Computed values

tetragonal MoO₂, [110]–[001] shear strain: +2.4% by HSE => calculated band gap 0.00 eV
tetragonal Fe-Co-Pt-Ni compound Fe₂Co₂PtNi (P4/mmm) by LDA => density of states within about 0.2 eV of the Fermi level 1.149 states/eV per atom, spin polarisation near the Fermi level -68.90 %, largest spin moment on one atom 2.679 μB